Calculated properties

According to r²SCAN-D4//ωB97X-D3(BJ), the gas-phase ion-pair formation e⁻ + GaCl3(NMe3) → GaCl2(NMe3)⁺ + Cl⁻ + e⁻ (remark: not checked against measurements) has a thermochemical threshold Eth(0 K) of 7.31 eV.
According to ωB97M-V//ωB97X-D3(BJ), the ionizing collision of an electron with a free BCl2(OH2) molecule producing BCl(OH2) + Cl⁺ + 2e (remark: not checked against measurements; a ligand is only loosely held, with no true bond) has a thermochemical threshold Eth(0 K) of 16.59 eV.
At the r²SCAN-D4//ωB97X-D3(BJ) level, the ionizing collision of an electron with a free PdOF molecule producing PdO + F⁺ + 2e (remark: not checked against measurements) shows a thermochemical threshold Eth(0 K) of 21.76 eV.
According to PBE0-D3(BJ)//ωB97X-D3(BJ), the gas-phase dissociative ionization e⁻ + Si(vinyl)Cl → SiCl⁺ + C2H3 + 2 e⁻ (remark: not checked against measurements) has a thermochemical threshold Eth(0 K) of 10.95 eV.
At the r²SCAN-D4//ωB97X-D3(BJ) level, the gas-phase dissociative electron attachment e⁻ + RhHCl → RhH⁻ + Cl (remark: not checked against measurements) shows a thermochemical threshold Eth(0 K) of 2.39 eV.
According to B2GP-PLYP-D3(BJ)//ωB97X-D3(BJ), the gas-phase DEA reaction e⁻ + TaS → Ta⁻ + S (remark: not checked against measurements; includes a large, rough spin-orbit shift; a ground state's spin is unsure; an atom's spin-orbit lowering may be too small) has a thermochemical threshold Eth(0 K) of 5.77 eV.
According to r²SCAN-D4//ωB97X-D3(BJ), the gas-phase ion-pair formation e⁻ + InFBr → InBr⁺ + F⁻ + e⁻ (remark: not checked against measurements) has a thermochemical threshold Eth(0 K) of 8.83 eV.
According to ωB97M-V//ωB97X-D3(BJ), gas-phase dissociative attachment (e + C2F3I → CF2⁻ + CFI) (parent molecule: trifluoroiodoethylene) (remark: not checked against measurements) has a thermochemical threshold Eth(0 K) of 3.54 eV.
At the PBE0-D3(BJ)//ωB97X-D3(BJ) level, the gas-phase ion-pair formation e⁻ + GaCl2(OPh) → GaCl(OPh)⁺ (rearranged) + Cl⁻ + e⁻ (remark: not checked against measurements) shows a thermochemical threshold Eth(0 K) of 7.93 eV.
At the PBE0-D3(BJ)//ωB97X-D3(BJ) level, the gas-phase ion-pair formation e⁻ + Se(OH)(OiPr) → Se(OiPr)⁺ + OH⁻ + e⁻ (remark: not checked against measurements) shows a thermochemical threshold Eth(0 K) of 9.52 eV.
At the r²SCAN-D4//ωB97X-D3(BJ) level, the gas-phase ion-pair formation e⁻ + Ir(OMe) → Ir⁻ + OCH3⁺ (rearranged) + e⁻ (remark: not checked against measurements) shows a thermochemical threshold Eth(0 K) of 8.82 eV.
At the PBE0-D3(BJ)//ωB97X-D3(BJ) level, dissociative electron capture by gaseous SiH(SH) to form the SiH⁻ anion and neutral SH (remark: not checked against measurements) shows a thermochemical threshold Eth(0 K) of 2.46 eV.
At the CCSD(T)//ωB97X-D3(BJ) level, the gas-phase ion-pair formation e⁻ + MoH2F → MoH2⁺ (rearranged) + F⁻ + e⁻ (remark: not checked against measurements) shows a thermochemical threshold Eth(0 K) of 8.86 eV.
According to ωB97M-V//ωB97X-D3(BJ), the gas-phase dissociative electron attachment e⁻ + SiMe2(SiMe3) → SiMe(SiMe3)⁻ + CH3 (remark: not checked against measurements) has a thermochemical threshold Eth(0 K) of 1.80 eV.
At the ωB97M-V//ωB97X-D3(BJ) level, the gas-phase dissociative electron attachment e⁻ + WO2(OH)2 → WO(OH)2 + O⁻ (remark: not checked against measurements) shows a thermochemical threshold Eth(0 K) of 5.36 eV.
At the r²SCAN-D4//ωB97X-D3(BJ) level, the ionizing collision of an electron with a free MoO2H2 molecule producing MoO2H + H⁺ + 2e (remark: not checked against measurements) shows a thermochemical threshold Eth(0 K) of 16.59 eV.
At the PBE0-D3(BJ)//ωB97X-D3(BJ) level, the gas-phase dissociative ionization e⁻ + SH(NMe2) → SH + NMe2⁺ + 2 e⁻ (remark: not checked against measurements; a ground state's spin is unsure; the ion is taken intact, though it has a lower isomer) shows a thermochemical threshold Eth(0 K) of 11.12 eV.
According to B2GP-PLYP-D3(BJ)//ωB97X-D3(BJ), the gas-phase dissociative electron attachment e⁻ + AsClBr2 → AsBr2⁻ + Cl (remark: not checked against measurements; a ground state's spin is unsure) has a thermochemical threshold Eth(0 K) of 1.21 eV.
According to B2GP-PLYP-D3(BJ)//ωB97X-D3(BJ), the gas-phase dissociative ionization e⁻ + Rh(acac)3 → Rh(acac)2⁺ + acac + 2 e⁻ (acac: acetylacetonato) (remark: not checked against measurements; a ground state's spin is unsure) has a thermochemical threshold Eth(0 K) of 10.47 eV.
According to ωB97M-V//ωB97X-D3(BJ), the gas-phase ion-pair formation e⁻ + Ag(Me-amd) → Ag⁺ + Me-amd⁻ + e⁻ (Me-amd: N,N'-dimethylacetamidinato) (remark: not checked against measurements) has a thermochemical threshold Eth(0 K) of 7.60 eV.
According to B2GP-PLYP-D3(BJ)//ωB97X-D3(BJ), the gas-phase ion-pair dissociation e⁻ + GeCl3I → GeCl2I⁺ + Cl⁻ + e⁻ (remark: not checked against measurements) has a thermochemical threshold Eth(0 K) of 8.22 eV.
At the ωB97M-V//ωB97X-D3(BJ) level, the gas-phase dissociative electron attachment e⁻ + C3H8 → nPr + H⁻ (parent molecule: propane) (remark: not checked against measurements) shows a thermochemical threshold Eth(0 K) of 3.52 eV.
According to PBE0-D3(BJ)//ωB97X-D3(BJ), the ionizing collision of an electron with a free GeOCl2 molecule producing GeOCl + Cl⁺ + 2e (remark: not checked against measurements) has a thermochemical threshold Eth(0 K) of 16.25 eV.
According to PBE0-D3(BJ)//ωB97X-D3(BJ), the loss of F⁻ from GeHFCl on gas-phase electron attachment to leave neutral GeHCl (remark: not checked against measurements) has a thermochemical threshold Eth(0 K) of 0.58 eV.
According to CCSD(T)//ωB97X-D3(BJ), the loss of Cl⁻ from WOCl2 on gas-phase electron attachment to leave neutral WOCl (remark: not checked against measurements; some of this molecule's thresholds have a large triples correction; a ground state's spin is unsure) has a thermochemical threshold Eth(0 K) of 1.06 eV.
At the CCSD(T)//ωB97X-D3(BJ) level, the loss of F⁻ from SiF(NCO) on gas-phase electron attachment to leave neutral Si(NCO) (remark: not checked against measurements) shows a thermochemical threshold Eth(0 K) of 3.01 eV.
At the CCSD(T)//ωB97X-D3(BJ) level, the gas-phase dissociative electron attachment e⁻ + SO2Cl → SO2 + Cl⁻ (remark: not checked against measurements) shows a thermochemical threshold Eth(0 K) of -3.19 eV.
At the PBE0-D3(BJ)//ωB97X-D3(BJ) level, the gas-phase dissociative ionization e⁻ + RuCp(allyl)(CO) → RuCp(CO)⁺ + allyl + 2 e⁻ (remark: not checked against measurements) shows a thermochemical threshold Eth(0 K) of 10.03 eV.
According to CCSD(T)//ωB97X-D3(BJ), the gas-phase ion-pair formation e⁻ + (CF3)2CHOH → CF3CH(CF2)OH⁺ + F⁻ + e⁻ (parent molecule: hexafluoroisopropanol) (remark: not checked against measurements) has a thermochemical threshold Eth(0 K) of 10.37 eV.
At the ωB97M-V//ωB97X-D3(BJ) level, the gas-phase ion-pair formation e⁻ + HfCl3(OiPr) → HfCl3⁻ + OiPr⁺ (rearranged) + e⁻ (remark: not checked against measurements) shows a thermochemical threshold Eth(0 K) of 9.68 eV.
According to ωB97M-V//ωB97X-D3(BJ), the gas-phase dissociative ionization e⁻ + W(CO)4(NCMe) → W(CO)3(NCMe)⁺ + CO + 2 e⁻ (NCMe: acetonitrile) (remark: not checked against measurements; far from the other functionals) has a thermochemical threshold Eth(0 K) of 8.39 eV.
At the B2GP-PLYP-D3(BJ)//ωB97X-D3(BJ) level, the gas-phase ion-pair formation e⁻ + ZnEt(iPr) → ZnEt⁻ + iPr⁺ + e⁻ (remark: not checked against measurements) shows a thermochemical threshold Eth(0 K) of 9.15 eV.